First-principles data

cubic gallium monophosphide, Si–vacancy defect pair (Si_Ga–Va_P), charge +1, spin 1/2, about Cs symmetry, nucleus: P with 4 Ga at 2.35 to 2.38 Å, 5.89 Å from the atom with the most spin, mean of 2 alike | HSE06 hybrid DFT (remark: this charge is never the stable one; the isotropic part lacks core polarization) | A_iso(³¹P) 81.5 MHz | dipolar ³¹P hyperfine coupling T (A∥ = A_iso + 2T) 14.4 MHz